[ωB97X-D3(BJ)] the product complex of the gas-phase silylation Al(CH3)3 + Si2Cl6 → Al(SiCl3)(CH3)2 + SiCl3CH3, singlet: Al-C internuclear distance for the bond broken in going from reactants to products = 4.01 angstrom, MBO(Al–C) for the bond broken during the reaction = 0.00, length of the silicon–silicon bond that breaks during the reaction = 4.37 angstrom, Mayer BO for the Si-Si bond that undergoes cleavage = 0.00, aluminum–silicon distance for the bond that the reaction forms = 2.44 angstrom, MBO of the Al–Si bond that forms in the reaction = 0.79
[ωB97X-D3(BJ)] intermediate species in the gas-phase formation of Al(SiHClCH3)(CH3)2 from Al(CH3)3 and SiHCl via insertion, singlet, with both the old and the new bonds, off the path: Al-C internuclear distance for the bond broken in going from reactants to products = 2.26 angstrom, MBO(Al–C) for the bond broken during the reaction = 0.40, aluminum–silicon distance for the bond that the reaction forms = 2.88 angstrom, MBO of the Al–Si bond that forms in the reaction = 0.14, silicon–carbon distance for the bond that the reaction forms = 2.02 angstrom, MBO of the Si–C bond that forms in the reaction = 0.83
[ωB97X-D3(BJ)] transition state of the gas-phase ligand exchange NbH3Cp2 + AlCl3 → NbH3CpCl + AlCpCl2, singlet path, step 1 of 2: aluminum–carbon distance for the bond that the reaction forms = 2.04 angstrom, MBO of the Al–C bond that forms in the reaction = 0.69